LaY3 (space group Cmmm, orthorhombic) by r²SCAN → compression modulus 29 GPa
C10H12N2O10Zn2 (space group P21/c, monoclinic) by r2SCAN+rVV10 → E_form -0.73 eV atom⁻¹